Simulation summary

r2SCAN+rVV10 predicts that Rb₃UTe₄ (rubidium uranium telluride) (P2/c) has a hull distance of 31 meV atom⁻¹, an atomization energy per atom of 3.45 eV atom⁻¹, a calculated density of 4.95 g/cc and a formation enthalpy with spin-orbit coupling of -1.150 eV atom⁻¹.

DFT-r2SCAN predicts that PuPt₂Si₂ (plutonium platinum silicide) (P4/nmm) has an electron occupation of the 6d subshell per plutonium atom of 2.6, a band center ε_6d − E_F of occupied Pu states of -3.65 eV, an electron occupation of the 5f subshell per plutonium atom of 5.3, a band center ε_5f − E_F of occupied Pu states of -1.13 eV, an electron occupation of the 5d subshell per platinum atom of 8.9 and a band center ε_5d − E_F of occupied Pt states of -4.47 eV.